crystal & symmetry & case & theory & remark & result \\
\hline
NiAs-type CrSb & P63/mmc & (11-20) surface, 5.9 Å film & PBEsol & - & magnetization M 1.5 μB per atom \\
MoWS₂Te₂ & P3m1 & - & r2SCAN+rVV10 & - & calculated maximum gap around the Fermi energy 0.488 eV; calculated E_gap (HOMO-LUMO) 0.488 eV \\
Al₃N₂As(11-20) & P3m1 & d_slab = 8.2 Å & PBE & doubtful: the gap is so narrow that the bands may be crossed or inverted & calculated Eg 0.1 eV \\
W2MoSi6 & C222 & - & AM05 & doubtful: it includes the strain energy of another functional's geometry & formation enthalpy -0.5 eV per atom \\
Al₄CuIr & R-3m & Ag(Ir) center, site fraction 1/4 & r2SCAN & - & substitution energy E_sub 2.3 eV \\
palladium & - & thin (10-10)-oriented layer, ~14 Å thick, outermost Pd replaced by Rh & r2SCAN & doubtful & maximum local spin moment 0.000 μB \\
Ti2PtNiSi2 & Pmn21 & Pd substituting for Pt, 1 in 4 & PBEsol & doubtful: the average over energy may be far from the value at the Fermi level itself, and can even change the other way & DOS near EF (about ±0.4 eV) 0.481 states/eV per atom \\
ZnCdMgO₃ & Imm2 & neutral Hᵢ center, 30-atom host supercell, chemical potentials taken from the elemental phases & LAK & doubtful: it includes the strain energy of another functional's geometry & defect formation enthalpy ΔHf 0.9 eV \\
Au₃K₂ & - & thin (100)-oriented layer, with a thickness of about 7 Å & LDA & - & workfunction 3.4 eV \\
GaAl4As3Sb2 & R3m & - & HSE06 & - & calculated Eg 0.9 eV \\
TiSb2 & I4/mcm & (101) surface, 8.7 Å film & PBEsol & - & average nearest-neighbor distance 2.776 Å; film thickness (nucleus to nucleus) 7.168 Å; minimum nearest-neighbour distance 2.746 Å \\
tetragonal lanthanum dicarbide & I4/mmm & B(C) center, site fraction 1/16 & rVV10 & doubtful: it includes the strain energy of another functional's geometry & substitution energy E_sub 0.9 eV \\